Calculated properties

## P63/mmc NbSe2(0001) deposited on Fm-3m BaF2(110)
r2SCAN+rVV10 results
shortest distance across: 3.17 Å
interface dipole: 0.315 eV

## Fm-3m Au(100) deposited on C2/c Li3TaO4(010)
r2SCAN+rVV10 results
shortest distance across: 2.59 Å
interface dipole: 1.28 eV

## P63/mmc Re(10-11) on C2/c SrAl4O7(110), fit 2
r2SCAN+rVV10 results
shortest distance across: 1.95 Å
interface dipole: 2.18 eV

## I41/amd Mo2N(001) deposited on I41/amd Mg2NF(001), fit 2
r2SCAN+rVV10 results
shortest distance across: 2.38 Å
interface dipole: 1.28 eV

## Fm-3m TiN(100) on P42/mnm ZnSb2O6(100)
r2SCAN+rVV10 results
shortest distance across: 1.70 Å
interface dipole: -3.41 eV

## P-3m1 PtSe2(0001) on Pbcn AlTaO4(010)
r2SCAN+rVV10 results
shortest distance across: 2.74 Å
interface dipole: -0.532 eV

## Pm-3m CuAu3(100) deposited on P4mm BaTiO3(100)
r2SCAN+rVV10 results
shortest distance across: 2.07 Å
interface dipole: 0.687 eV

## Pnma TiSi(001) on P21/c Bi2O3(11-1)
r2SCAN+rVV10 results
shortest distance across: 1.74 Å
interface dipole: 0.303 eV

## Pmmn Ag3Sn(001) deposited on C2/m NbAs2(001), fit 2
r2SCAN+rVV10 results
shortest distance across: 2.68 Å
contact potential: 0.409 eV

## C2/m Zn2V2O7(110) deposited on R-3m B6P(10-11)
r2SCAN+rVV10 results
shortest distance across: 1.42 Å
interface dipole: -0.593 eV

## I4/mmm Ba2SnO4(001) deposited on Fd-3m Si(100)
r2SCAN+rVV10 results
shortest distance across: 1.65 Å
interface dipole: -3.24 eV

## Pm-3m TiRu(110) deposited on I-42d CuInTe2(110)
r2SCAN+rVV10 results
shortest distance across: 2.52 Å
interface dipole: 0.314 eV

## P6/mmm NbB2(10-11) deposited on F-43m InSb(110)
r2SCAN+rVV10 results
shortest distance across: 2.33 Å
interface dipole: 0.212 eV

## Fm-3m Au(100) on Pnma SrHfO3(010)
r2SCAN+rVV10 results
shortest distance across: 2.36 Å
interface dipole: 1.23 eV

## P63/mmc Ti2AlC(0001) deposited on Pnnm In4Te3(010)
r2SCAN+rVV10 results
shortest distance across: 2.65 Å
interface dipole: 0.0877 eV

## Fm-3m Au(100) on P4/nmm SnO(001)
r2SCAN+rVV10 results
shortest distance across: 2.58 Å
interface dipole: 1.23 eV

## Pm-3m RuAl(100) deposited on Fm-3m SrO(100)
r2SCAN+rVV10 results
shortest distance across: 2.24 Å
interface dipole: 2.96 eV

## Fm-3m Au(111) deposited on Cmce BaB2Se6(001)
r2SCAN+rVV10 results
shortest distance across: 2.66 Å
interface dipole: 0.670 eV

## P63/mmc Co(10-10) deposited on C2/m Sc2Si2O7(110)
r2SCAN+rVV10 results
shortest distance across: 2.09 Å
interface dipole: 0.770 eV

## P63/mmc Cr2AlC(10-10) on F-43m TiNiSn(110)
r2SCAN+rVV10 results
shortest distance across: 1.99 Å
interface dipole: 0.0694 eV

## Fm-3m TiN(100) deposited on C2/m Ga2O3(100)
r2SCAN+rVV10 results
shortest distance across: 2.09 Å
interface dipole: -1.06 eV

## I4/mmm TiH2(101) on R-3m Ba2PCl(0001)
r2SCAN+rVV10 results
shortest distance across: 2.49 Å
interface dipole: 0.372 eV

## Fm-3m Au(111) deposited on P-3m1 ThCu2P2(0001)
r2SCAN+rVV10 results
shortest distance across: 2.50 Å
interface dipole: 0.653 eV

## Fm-3m Ag(111) on P-3m1 HfS2(0001)
r2SCAN+rVV10 results
shortest distance across: 2.70 Å
interface dipole: -0.483 eV

## P4/mmm TiAl(110) deposited on P41212 TeO2(100)
r2SCAN+rVV10 results
shortest distance across: 1.77 Å
interface dipole: 0.136 eV

## F-43m BP(100) deposited on P63mc AlN(10-10), fit 3
r2SCAN+rVV10 results
shortest distance across: 1.70 Å

## Pm-3m NiAl(111) deposited on R-3m RbLuO2(0001)
r2SCAN+rVV10 results
shortest distance across: 3.43 Å
interface dipole: 2.99 eV

## P-3m1 CaMg2Sb2(0001) deposited on P3221 SiO2(01-11), fit 2
r2SCAN+rVV10 results
shortest distance across: 1.85 Å

## P-6m2 MoP(10-10) deposited on C2/c ZrMo2O8(001)
r2SCAN+rVV10 results
shortest distance across: 1.62 Å
interface dipole: 0.0351 eV

## P4mm BaTiO3(110) deposited on P41212 SiO2(100)
r2SCAN+rVV10 results
shortest distance across: 1.61 Å

## P-6m2 MoP(10-11) deposited on I-4 BPO4(100)
r2SCAN+rVV10 results
shortest distance across: 2.38 Å
interface dipole: 0.608 eV

## Fm-3m Al(111) deposited on P63/mmc LiNbO2(0001)
r2SCAN+rVV10 results
shortest distance across: 3.03 Å
interface dipole: 2.61 eV